rhombohedral CoSc<sub>7</sub>Cl<sub>12</sub> (space group #148) | HSE06 + SOC (remark: The electrons are so heavy that they may hop rather than move in bands, which the calculation assumes) | n<sub>i</sub> at 600 K 4.1e+18 cm^-3 | n<sub>i</sub> at 900 K 5.1e+19 cm^-3
α-niobium dioxide (space group #88) | r2SCAN + SOC (remark: The undoped crystal's own electrons and holes change the coefficient by 10 μV/K or more up to 10¹⁹ per cm³ at 600 K and up to 10²⁰ at 900 K, and the second set's often at heavier doping and lower temperature too. Those values, of which some even have their sign reversed, hang on the gap, and on giving electrons and holes the same relaxation time. r2SCAN usually makes a gap too narrow. HSE06 gives these bands a gap of 1.49 eV; The holes are so heavy that they may hop rather than move in bands, which the calculation assumes) | n<sub>i</sub> at 600 K 1.4e+18 cm^-3 | n<sub>i</sub> at 900 K 2.6e+19 cm^-3
trigonal ordered CdSe<sub>0.5</sub>S<sub>0.5</sub> (space group #156) | HSE06 + SOC | n<sub>i</sub> at 900 K 9.5e+14 cm^-3
monoclinic Ba<sub>5</sub>Bi<sub>2</sub>O<sub>2</sub> (space group #12) | HSE06 + SOC | n<sub>i</sub> at 600 K 3.1e+15 cm^-3 | n<sub>i</sub> at 900 K 2.5e+17 cm^-3
Cu2MgSiTe3S (space group Cm) | HSE06 + SOC | n<sub>i</sub> at 900 K 2.4e+15 cm^-3
triclinic Sr<sub>2</sub>Sn(Se<sub>4</sub>)(OH)<sub>6</sub>·6H<sub>2</sub>O (space group #2) | r2SCAN + SOC (remark: The undoped crystal's own electrons and holes change the coefficient by 10 μV/K or more up to 10¹⁸ per cm³ at 600 K and up to 10¹⁹ at 900 K, and the second set's often at heavier doping and lower temperature too. Those values, of which some even have their sign reversed, hang on the gap, and on giving electrons and holes the same relaxation time. r2SCAN usually makes a gap too narrow. HSE06 gives these bands a gap of 1.45 eV) | n<sub>i</sub> at 600 K 8.5e+16 cm^-3 | n<sub>i</sub> at 900 K 2e+18 cm^-3
trigonal CaAl<sub>2</sub>Ge<sub>2</sub> (space group #164) | r2SCAN + SOC (remark: The undoped crystal's own electrons and holes change the coefficient by 10 μV/K or more up to 10²⁰ per cm³ at 300 K, up to 10²⁰ at 600 K and up to 10²⁰ at 900 K, and the second set's often at heavier doping and lower temperature too. Those values, of which some even have their sign reversed, hang on the overlap, and on giving electrons and holes the same relaxation time. r2SCAN can close a real gap. HSE06 gives these bands no gap) | n<sub>i</sub> at 300 K 9.1e+19 cm^-3 | n<sub>i</sub> at 600 K 1.2e+20 cm^-3 | n<sub>i</sub> at 900 K 1.7e+20 cm^-3
tetragonal Ba<sub>4</sub>SbPO (space group #107) | r2SCAN + SOC (remark: The undoped crystal's own electrons and holes change the coefficient by 10 μV/K or more up to 10¹⁸ per cm³ at 900 K, and the second set's often at heavier doping and lower temperature too. Those values hang on the gap, and on giving electrons and holes the same relaxation time. r2SCAN usually makes a gap too narrow. HSE06 gives these bands a gap of 1.07 eV) | n<sub>i</sub> at 600 K 7.1e+15 cm^-3 | n<sub>i</sub> at 900 K 2.4e+17 cm^-3